Calculated properties

compound  space group  theory  heat of formation [eV atom⁻¹]
rhombohedral LaYGa2O6  #155  SevenNet-l3i5 (machine-learned potential)  -2.6